According to r2SCAN meta-GGA, a (110) surface slab of YAlSi (~7 Å thick, indexed on the ordered crystal's axes, outermost Al replaced by Cd) has a theoretical band gap of 0.0 eV.